{"compound": "monoclinic Cs₄Li₄Se₃S", "space_group": "Cm", "method": "r2SCAN", "E_form [eV per atom]": -1.2}
{"compound": "V3RhPt4", "space_group": "Amm2", "method": "MACE-MPA-0 (machine-learned potential)", "bulk modulus B [GPa]": 222}